DFT results

SevenNet-0 (machine-learned potential) gives In2GaPAs2 (space group I-4m2) a formation energy from the elements of -0.26 eV/atom.